DFT results

Hf3Co8Ni (R3m); r2SCAN meta-GGA; m(Ni): 0.49 μ_B